Simulation summary

At the DFT-r2SCAN level, CeBaO3(3 1 0) surface (Pm-3m, cubic) (remark: perhaps lowered by a distortion) shows a specific surface energy of 0.85 J/m^2.

At the DD-r²SCANH with spin-orbit coupling level, zircon (ZrSiO4) shows a theoretical VBM–CBM gap of 7.75 eV. Experiment gives it a band gap of 6.5 eV (body-centred tetragonal, approximate).

According to DFT-r2SCAN, NiLa2Si (Amm2, orthorhombic) has a phonon-limited resistivity at 300 K along the most conductive direction (r2SCAN, with any spin-orbit correction) of 195.11 μΩ-cm.

At the DFT-r2SCAN level, PdRh3La6(11-20) surface (R3, rhombohedral) shows a specific surface energy of 0.79 J/m^2.

At the DFT-r2SCAN level, ZnCd4Te5 (R3m, rhombohedral) shows a formation enthalpy of -0.55 eV atom⁻¹.

According to r²SCAN, from the Fermi surface, AgZrSc2 (Fm-3m, cubic) has a mean plasma frequency of 3.16 eV.

At the DFT-r2SCAN level, the (111) surface of Ba5Rh6O18 (Im-3) (remark: perhaps lowered by a distortion) shows a specific surface energy of 0.80 J/m^2.

According to G0W0 with spin-orbit coupling, Y2Ge2O7 (P2_1/c, monoclinic) has a theoretical VBM–CBM gap of 6.79 eV.